## MgOs3B4 [Cmcm], r2SCAN structure, axes a < c < b
LAK results
ballistic conductance per unit area across the (111) plane: 0.439 ×10¹⁵ S/m²

## rock-salt ScSe [Fm-3m], r2SCAN structure
DFT-r2SCAN results
remark: the lattice has imaginary phonons at 295 K in one or more functionals
ballistic conductance per unit area across the (001) plane: 0.712 ×10¹⁵ S/m²
ballistic conductance per unit area across the (110) plane: 0.793 ×10¹⁵ S/m²
ballistic conductance per unit area across the (111) plane: 0.831 ×10¹⁵ S/m²

## tetragonal Cu<sub>6</sub>Ca<sub>2</sub>P<sub>5</sub> [I4/mmm], after r2SCAN structural relaxation
DFT-r2SCAN results
ballistic conductance per unit area across the (001) plane: 0.166 ×10¹⁵ S/m²
ballistic conductance per unit area across the (100) plane: 0.268 ×10¹⁵ S/m²
ballistic conductance per unit area across the (110) plane: 0.266 ×10¹⁵ S/m²
ballistic conductance per unit area across the (101) plane: 0.267 ×10¹⁵ S/m²
ballistic conductance per unit area across the (111) plane: 0.266 ×10¹⁵ S/m²

## AlTi<sub>2</sub>C MAX phase, after r2SCAN structural relaxation
DFT-PBEsol results
ballistic conductance per unit area across the (0001) plane: 0.180 ×10¹⁵ S/m²
ballistic conductance per unit area across the (10-10) plane: 0.535 ×10¹⁵ S/m²
ballistic conductance per unit area across the (11-20) plane: 0.509 ×10¹⁵ S/m²
ballistic conductance per unit area across the (10-11) plane: 0.530 ×10¹⁵ S/m²

## NbIr [P4/mmm]
TASK results
remark: not checked against measurements; the lattice has imaginary phonons at 295 K in one or more functionals
ballistic conductance per unit area across the (001) plane: 1.12 ×10¹⁵ S/m²
ballistic conductance per unit area across the (100) plane: 1.19 ×10¹⁵ S/m²
ballistic conductance per unit area across the (110) plane: 1.32 ×10¹⁵ S/m²
ballistic conductance per unit area across the (101) plane: 1.28 ×10¹⁵ S/m²
ballistic conductance per unit area across the (111) plane: 1.33 ×10¹⁵ S/m²
average Sharvin conductance per unit area over all plane orientations: 1.27 ×10¹⁵ S/m²

## orthorhombic PtHfSi [Pnma], DFT-r2SCAN optimised structure, b<sub>0</sub> < a<sub>0</sub> < c<sub>0</sub>
DFT-r2SCAN results
remark: its Fermi surface is small, so slight doping could change this greatly
ballistic conductance per unit area across the (001) plane: 0.0413 ×10¹⁵ S/m²
ballistic conductance per unit area across the (100) plane: 0.0397 ×10¹⁵ S/m²
ballistic conductance per unit area across the (010) plane: 0.0586 ×10¹⁵ S/m²
ballistic conductance per unit area across the (110) plane: 0.0558 ×10¹⁵ S/m²
ballistic conductance per unit area across the (101) plane: 0.0408 ×10¹⁵ S/m²
ballistic conductance per unit area across the (011) plane: 0.0556 ×10¹⁵ S/m²

## rhombohedral Ni<sub>7</sub>Ca<sub>3</sub>B<sub>2</sub> [R-3m], after r2SCAN structural relaxation
LAK results
ballistic conductance per unit area across the (0001) plane: 0.245 ×10¹⁵ S/m²
ballistic conductance per unit area across the (10-10) plane: 0.152 ×10¹⁵ S/m²
ballistic conductance per unit area across the (11-20) plane: 0.151 ×10¹⁵ S/m²
ballistic conductance per unit area across the (10-11) plane: 0.157 ×10¹⁵ S/m²

## B2 HgLu, after r2SCAN structural relaxation
DFT-PBEsol results
ballistic conductance per unit area across the (001) plane: 0.549 ×10¹⁵ S/m²
ballistic conductance per unit area across the (110) plane: 0.639 ×10¹⁵ S/m²
ballistic conductance per unit area across the (111) plane: 0.672 ×10¹⁵ S/m²

## tetragonal Ag<sub>2</sub>Y [I4/mmm], after r2SCAN structural relaxation
DFT-PBEsol results
ballistic conductance per unit area across the (001) plane: 0.426 ×10¹⁵ S/m²
ballistic conductance per unit area across the (100) plane: 0.462 ×10¹⁵ S/m²
ballistic conductance per unit area across the (110) plane: 0.488 ×10¹⁵ S/m²
ballistic conductance per unit area across the (101) plane: 0.468 ×10¹⁵ S/m²
ballistic conductance per unit area across the (111) plane: 0.483 ×10¹⁵ S/m²

## hexagonal Nb<sub>3</sub>Te<sub>4</sub> [P6<sub>3</sub>/m], after r2SCAN structural relaxation
DFT-PBEsol results
remark: without dispersion, so weakly bound layers or chains may lie too far apart
ballistic conductance per unit area across the (0001) plane: 0.295 ×10¹⁵ S/m²
ballistic conductance per unit area across the (10-10) plane: 0.0600 ×10¹⁵ S/m²
ballistic conductance per unit area across the (11-20) plane: 0.0587 ×10¹⁵ S/m²
ballistic conductance per unit area across the (10-11) plane: 0.275 ×10¹⁵ S/m²

## orthorhombic CoW<sub>2</sub>B<sub>2</sub> [Immm]
RPBE results
remark: not checked against measurements
ballistic conductance per unit area across the (001) plane: 0.532 ×10¹⁵ S/m²
ballistic conductance per unit area across the (100) plane: 0.691 ×10¹⁵ S/m²
ballistic conductance per unit area across the (010) plane: 0.781 ×10¹⁵ S/m²
ballistic conductance per unit area across the (110) plane: 0.711 ×10¹⁵ S/m²
ballistic conductance per unit area across the (101) plane: 0.666 ×10¹⁵ S/m²
ballistic conductance per unit area across the (011) plane: 0.720 ×10¹⁵ S/m²

## Heusler AlScPd<sub>2</sub> [Fm-3m]
DFT-HSE06 results
remark: not checked against measurements; the lattice has imaginary phonons at 295 K in one or more functionals
ballistic conductance per unit area across the (001) plane: 0.698 ×10¹⁵ S/m²
ballistic conductance per unit area across the (110) plane: 0.793 ×10¹⁵ S/m²
ballistic conductance per unit area across the (111) plane: 0.858 ×10¹⁵ S/m²
average Sharvin conductance per unit area over all plane orientations: 0.789 ×10¹⁵ S/m²

## orthorhombic Pd<sub>2</sub>Ca<sub>2</sub>Ge [Fdd2], r2SCAN-relaxed structure, c < a < b
DFT-r2SCAN results
ballistic conductance per unit area across the (001) plane: 0.0769 ×10¹⁵ S/m²
ballistic conductance per unit area across the (100) plane: 0.142 ×10¹⁵ S/m²
ballistic conductance per unit area across the (010) plane: 0.162 ×10¹⁵ S/m²
ballistic conductance per unit area across the (110) plane: 0.153 ×10¹⁵ S/m²
ballistic conductance per unit area across the (101) plane: 0.0967 ×10¹⁵ S/m²
ballistic conductance per unit area across the (011) plane: 0.0926 ×10¹⁵ S/m²

## LaAuGe [P63mc], r2SCAN structure
DFT-r2SCAN results
ballistic conductance per unit area across the (0001) plane: 0.0529 ×10¹⁵ S/m²
ballistic conductance per unit area across the (10-10) plane: 0.108 ×10¹⁵ S/m²
ballistic conductance per unit area across the (11-20) plane: 0.107 ×10¹⁵ S/m²
ballistic conductance per unit area across the (10-11) plane: 0.102 ×10¹⁵ S/m²

## beta-dimolybdenum nitride
DFT-PBEsol results
remark: not checked against measurements; the lattice has imaginary phonons at 295 K in one or more functionals
ballistic conductance per unit area across the (001) plane: 0.910 ×10¹⁵ S/m²
ballistic conductance per unit area across the (100) plane: 0.986 ×10¹⁵ S/m²
ballistic conductance per unit area across the (110) plane: 0.979 ×10¹⁵ S/m²
ballistic conductance per unit area across the (101) plane: 0.980 ×10¹⁵ S/m²
ballistic conductance per unit area across the (111) plane: 0.982 ×10¹⁵ S/m²
average Sharvin conductance per unit area over all plane orientations: 0.971 ×10¹⁵ S/m²

## SrTl [Pm-3m], r2SCAN structure
r2SCAN + spin-orbit coupling results
ballistic conductance per unit area across the (001) plane: 0.408 ×10¹⁵ S/m²
ballistic conductance per unit area across the (110) plane: 0.499 ×10¹⁵ S/m²
ballistic conductance per unit area across the (111) plane: 0.545 ×10¹⁵ S/m²

## L12 MgAg3 [Pm-3m]
DFT-HSE06 results
remark: not checked against measurements
ballistic conductance per unit area across the (001) plane: 0.825 ×10¹⁵ S/m²
ballistic conductance per unit area across the (110) plane: 0.892 ×10¹⁵ S/m²
ballistic conductance per unit area across the (111) plane: 0.874 ×10¹⁵ S/m²
average Sharvin conductance per unit area over all plane orientations: 0.866 ×10¹⁵ S/m²

## orthorhombic Sn<sub>4</sub>Pt [Ccce], r2SCAN-relaxed structure, c < a < b
LAK results
ballistic conductance per unit area across the (111) plane: 0.262 ×10¹⁵ S/m²

## Ni3Sn-type Rh<sub>3</sub>Mo, after r2SCAN structural relaxation
DFT-PBEsol results
ballistic conductance per unit area across the (0001) plane: 0.848 ×10¹⁵ S/m²
ballistic conductance per unit area across the (10-10) plane: 0.754 ×10¹⁵ S/m²
ballistic conductance per unit area across the (11-20) plane: 0.759 ×10¹⁵ S/m²
ballistic conductance per unit area across the (10-11) plane: 0.879 ×10¹⁵ S/m²

## rock-salt HgTe [Fm-3m], r2SCAN structure
r2SCAN + spin-orbit coupling results
remark: without dispersion, so weakly bound layers or chains may lie too far apart; the lattice has imaginary phonons at 295 K in one or more functionals
ballistic conductance per unit area across the (001) plane: 0.548 ×10¹⁵ S/m²
ballistic conductance per unit area across the (110) plane: 0.605 ×10¹⁵ S/m²
ballistic conductance per unit area across the (111) plane: 0.621 ×10¹⁵ S/m²

## hexagonal GaCuHf [P6<sub>3</sub>/mmc], after r2SCAN structural relaxation
r2SCAN + spin-orbit coupling results
remark: the lattice has imaginary phonons at 295 K in one or more functionals
ballistic conductance per unit area across the (0001) plane: 0.703 ×10¹⁵ S/m²
ballistic conductance per unit area across the (10-10) plane: 0.629 ×10¹⁵ S/m²
ballistic conductance per unit area across the (11-20) plane: 0.651 ×10¹⁵ S/m²
ballistic conductance per unit area across the (10-11) plane: 0.700 ×10¹⁵ S/m²

## hexagonal Pd<sub>5</sub>Ca [P6/mmm], after r2SCAN structural relaxation
DFT-HSE06 results
ballistic conductance per unit area across the (0001) plane: 0.848 ×10¹⁵ S/m²
ballistic conductance per unit area across the (10-10) plane: 0.577 ×10¹⁵ S/m²
ballistic conductance per unit area across the (11-20) plane: 0.582 ×10¹⁵ S/m²
ballistic conductance per unit area across the (10-11) plane: 0.809 ×10¹⁵ S/m²

## tetragonal In<sub>3</sub>Rh [P4<sub>2</sub>/mnm], after r2SCAN structural relaxation
r2SCAN + spin-orbit coupling results
ballistic conductance per unit area across the (001) plane: 0.210 ×10¹⁵ S/m²
ballistic conductance per unit area across the (100) plane: 0.168 ×10¹⁵ S/m²
ballistic conductance per unit area across the (110) plane: 0.160 ×10¹⁵ S/m²
ballistic conductance per unit area across the (101) plane: 0.184 ×10¹⁵ S/m²
ballistic conductance per unit area across the (111) plane: 0.179 ×10¹⁵ S/m²

## tetragonal Cd<sub>4</sub>Pt<sub>2</sub>Sr [P4<sub>2</sub>/mnm], after r2SCAN structural relaxation
DFT-PBEsol results
ballistic conductance per unit area across the (001) plane: 0.534 ×10¹⁵ S/m²
ballistic conductance per unit area across the (100) plane: 0.437 ×10¹⁵ S/m²
ballistic conductance per unit area across the (110) plane: 0.466 ×10¹⁵ S/m²
ballistic conductance per unit area across the (101) plane: 0.556 ×10¹⁵ S/m²
ballistic conductance per unit area across the (111) plane: 0.554 ×10¹⁵ S/m²

## pyrite-type rhodium diselenide, after r2SCAN structural relaxation
DFT-HSE06 results
ballistic conductance per unit area across the (001) plane: 0.606 ×10¹⁵ S/m²
ballistic conductance per unit area across the (110) plane: 0.625 ×10¹⁵ S/m²
ballistic conductance per unit area across the (111) plane: 0.627 ×10¹⁵ S/m²

## tetragonal Cu<sub>4</sub>KSe<sub>3</sub> [P4/mmm], after r2SCAN structural relaxation
LAK results
ballistic conductance per unit area across the (001) plane: 0.107 ×10¹⁵ S/m²
ballistic conductance per unit area across the (100) plane: 0.283 ×10¹⁵ S/m²
ballistic conductance per unit area across the (110) plane: 0.268 ×10¹⁵ S/m²
ballistic conductance per unit area across the (101) plane: 0.270 ×10¹⁵ S/m²
ballistic conductance per unit area across the (111) plane: 0.261 ×10¹⁵ S/m²

## full-Heusler SnPd<sub>2</sub>Y, after r2SCAN structural relaxation
DFT-HSE06 results
remark: the lattice has imaginary phonons at 295 K in one or more functionals
ballistic conductance per unit area across the (001) plane: 0.507 ×10¹⁵ S/m²
ballistic conductance per unit area across the (110) plane: 0.530 ×10¹⁵ S/m²
ballistic conductance per unit area across the (111) plane: 0.543 ×10¹⁵ S/m²

## orthorhombic Au<sub>3</sub>Hf [Pmmn], r2SCAN-relaxed structure, a < c < b
DFT-HSE06 results
ballistic conductance per unit area across the (001) plane: 0.346 ×10¹⁵ S/m²
ballistic conductance per unit area across the (100) plane: 0.475 ×10¹⁵ S/m²
ballistic conductance per unit area across the (010) plane: 0.678 ×10¹⁵ S/m²
ballistic conductance per unit area across the (110) plane: 0.535 ×10¹⁵ S/m²
ballistic conductance per unit area across the (101) plane: 0.445 ×10¹⁵ S/m²
ballistic conductance per unit area across the (011) plane: 0.529 ×10¹⁵ S/m²

## tetragonal IrBaGe<sub>3</sub> [I4mm], after r2SCAN structural relaxation
DFT-PBEsol results
ballistic conductance per unit area across the (001) plane: 0.411 ×10¹⁵ S/m²
ballistic conductance per unit area across the (100) plane: 0.315 ×10¹⁵ S/m²
ballistic conductance per unit area across the (110) plane: 0.307 ×10¹⁵ S/m²
ballistic conductance per unit area across the (101) plane: 0.347 ×10¹⁵ S/m²
ballistic conductance per unit area across the (111) plane: 0.324 ×10¹⁵ S/m²

## hexagonal tungsten carbide [P-6m2], after r2SCAN structural relaxation
DFT-r2SCAN results
ballistic conductance per unit area across the (0001) plane: 0.224 ×10¹⁵ S/m²
ballistic conductance per unit area across the (10-10) plane: 0.269 ×10¹⁵ S/m²
ballistic conductance per unit area across the (11-20) plane: 0.269 ×10¹⁵ S/m²
ballistic conductance per unit area across the (10-11) plane: 0.271 ×10¹⁵ S/m²

## cubic SnLu<sub>3</sub>C [Pm-3m], after r2SCAN structural relaxation
DFT-HSE06 results
ballistic conductance per unit area across the (001) plane: 0.399 ×10¹⁵ S/m²
ballistic conductance per unit area across the (110) plane: 0.358 ×10¹⁵ S/m²
ballistic conductance per unit area across the (111) plane: 0.355 ×10¹⁵ S/m²

## orthorhombic Cd<sub>2</sub>Ba [Imma], r2SCAN-optimized geometry with lattice parameters a < b < c
r2SCAN + spin-orbit coupling results
ballistic conductance per unit area across the (111) plane: 0.248 ×10¹⁵ S/m²